First-principles data

- SrCuSi (P6_3/mmc): DFT-PBE formation energy -0.3 eV per atom
- Hf4Sn3B4 (R3m): DFT-r2SCAN formation energy -0.7 eV per atom
- Ba2Ca2Sb2Te (P2_12_12_1): r²SCAN+rVV10 formation energy -1.5 eV per atom
- TlZnMoO4(OH) (Pnma): r²SCAN+rVV10 formation energy -1.7 eV per atom
- Heusler HoPd2Sn: DFT-r2SCAN formation energy -0.9 eV per atom
- B1 scandium arsenide: DFT-PBEsol formation energy -1.4 eV per atom [measured: formation enthalpy = -1.39 eV/atom (298 K)]
- CuNbCl3F3 (R3): r²SCAN+D4 formation energy -2.1 eV per atom
- AuSiAs (Pca2_1): DFT-r2SCAN formation energy 0.0 eV per atom
- KBi2VO6 (R3): DFT-r2SCAN formation energy -1.8 eV per atom
- Sr4PtSe3 (Pm-3m): r²SCAN+rVV10 formation energy -1.9 eV per atom
- Ca3Mg2Cu2As4 (P-3m1): r²SCAN+rVV10 formation energy -1.0 eV per atom
- Sc3FeC4 (Immm): DFT-r2SCAN formation energy -0.5 eV per atom
- Cu3VO4 (copper(I) vanadate) (I-42m): DFT-r2SCAN formation energy -1.3 eV per atom
- Ba2AuCdPb6 (Cm): DFT-r2SCAN formation energy -0.4 eV per atom
- CaPt2Zn2 (I4/mmm): DFT-PBEsol formation energy -0.6 eV per atom
- HgI4 (C2/c), spin-restricted: r²SCAN+rVV10 formation energy -0.1 eV per atom
- Y2CoRuGa (Imm2): DFT-PBEsol formation energy -0.4 eV per atom
- SnTaO3F (Cc): r²SCAN+rVV10 formation energy -2.7 eV per atom
- KTiSbO5 (Cc): DFT-r2SCAN formation energy -2.2 eV per atom
- CaPdH2 (P4/mmm): DFT-PBEsol formation energy -0.6 eV per atom
- CsSc(SO4)2 (P-3m1): r²SCAN+rVV10 formation energy -2.3 eV per atom [measured: CsSc(SO4)2 (phase not stated): formation enthalpy = -2592 kJ/mol]
- ThSe (thorium monoselenide) (P6_3/mmc): DFT-r2SCAN formation energy -1.7 eV per atom
- Mg2MnAs2 (P-3m1): r²SCAN+rVV10 formation energy -0.6 eV per atom
- Mn2AgAu (I4/mmm): DFT-r2SCAN formation energy -0.2 eV per atom